formula  system  method  remark  result
substitutional defect Cl_O in an unsupported SnO sheet one monolayer thick  -  dielectric-dependent range-separated hybrid r2SCAN  the defect holds the carrier little better than the perfect sheet does; the same atoms are lower as another defect; an unsure charge correction; such values missed their lab check  E(-/2-) - E_VBM 4.59 eV; E_CBM - E(-/2-) 1.03 eV; (-1/-2) charge transition level relative to the vacuum level -2.46 eV
the aqueous cleavage of the Si-O bond of Si(OH)2F-OSi(OH)3 (a cluster model of SiO2) by acid hydrolysis with H3O⁺  3 further explicit waters, etchant at 1 mol/L, an alternative to the lowest path found, associative path  PBE0-D3(BJ)/SMD//B3LYP-D4  this method missed its lab check; probably too high, as the hydronium must stay beside the bond  activation free energy at 25 °C (largest rise from the reactants or any earlier minimum) 80.1 kJ/mol
ZrO2(-111) (monoclinic, clean surface)  ordered monolayer of the carboxylic acid C5H10O2 (R-COOH → RCOO* + H*, R = butyl, H* on a surface anion), 4.51 molecules/nm², 2 per cell  r2SCAN+rVV10 on rev-vdW-DF2 geometries  this kind of calculation missed its lab check; such changes were mostly too negative  ΔΦ (vacuum level shift, no band bending) -0.92 eV
an extra Ga atom in organosilicate glass (SiCOH) with CH2 as a quarter of its bridges  charge +2, Fermi level at mid-gap, mean over cells' lowest sites  DD-PBE0 on r2SCAN geometries  not checked against measurements; the glass is a bond-switching model  E_sol (ref. free Ga atom) 1.88 eV